Simulation summary

According to MACE-MPA-0 (machine-learned potential), RuCo₈ (I4/mmm) has a formation energy per atom of 0.1 eV/atom. According to rev-vdW-DF2, Ba₄PoI₄ (C2/m) (remark: doubtful: it includes the strain energy of another functional's geometry) has a formation energy per atom of -1.8 eV/atom. At the hybrid DFT (HSE06) level, ordered Ga₂Te₂.₅Se₀.₅ (P1) shows a formation energy per atom of -0.5 eV/atom. At the MACE-MPA-0 (machine-learned potential) level, RhCu₈ (I4/mmm) shows a formation energy per atom of 0.0 eV/atom. According to DFT (PBEsol), majindeite (Mg₂Mo₃O₈) (remark: doubtful: this method may have relaxed the cell to another structure than the given one) has a formation energy per atom of -2.3 eV/atom. At the DFT (PBEsol) level, CaZnGe (P6̄m2) shows a formation energy per atom of -0.5 eV/atom. According to rVV10, a sheet of Hf2VSe3Te3 (Cm) (1 layer) has a formation energy per atom of -0.7 eV/atom. At the mBEEF level, Co3Si2Ge (P-3m1) shows a formation energy per atom of -0.3 eV/atom.